1. La3Fe2N3P2(1 0 0) slab (space group #139), d_slab = 3.8 Å: PBEsol+DMFT calculated Eg 0.00 eV
2. Cu8P(1 0 0) slab (space group #139), d_slab = 7.6 Å: DFT (PBEsol) specific surface energy 1.66 J m⁻²